In2Si2O7 (C2/m, monoclinic), neutral oxygen-site vacancy (V_O) (site 1 of 3), 33-atom supercell, elemental reference states | SevenNet-l3i5 (machine-learned potential) | E_form: 5.1 eV
δ′-NbN (P63/mmc), (10-10) surface, 10.2 Å film | DFT (PBEsol) | D(E) averaged from about 0.2 eV below to about 0.2 eV above EF: 0.503 states/eV per atom